Calculated properties

We ran a mean-field microkinetic model on r²SCAN+rVV10//rev-vdW-DF2 (worse than guessing on published processes) on thermal ALD of Mo on the Mo(110) surface from alternating pulses of MoO<sub>2</sub>Cl<sub>2</sub> and 1,3-cyclohexadiene (CHD) (doses: 10 Pa for 2 s then 100 Pa for 10 s, with 5 s purges, chd: 1,3-cyclohexadiene) (remark: this model missed its lab check; saturation is unsure, as dense layers rebuild the surface; no growth of Mo; that may be false, as this functional puts deposition too far uphill; not yet steady) and found that its net Mo growth per cycle (100 °C) is 0.0056 atoms/nm².